H8AsPF2 (Cm) | SevenNet-l3i5+D3(BJ) (machine-learned potential) | cell volume per atom 20.5 Å³/atom